{"formula": "Cu2Al", "sg": "#63", "case": "(001) surface, 10.6 Å film", "xc": "r²SCAN", "density of states within about 0.2 eV of the Fermi level [states/eV per atom]": 0.266}